{"compound": "an isolated pair of neutral Sr and W atoms", "system": "lowest electronic state found, spin-unrestricted", "method": "scalar-relativistic r2SCAN", "net number of unpaired electrons at 0.8 Å": 0.00, "net number of unpaired electrons at 0.9 Å": 0.00, "net number of unpaired electrons at 1 Å": 2, "net number of unpaired electrons at 1.1 Å": 2, "net number of unpaired electrons at 1.2 Å": 2, "net number of unpaired electrons at 1.3 Å": 2}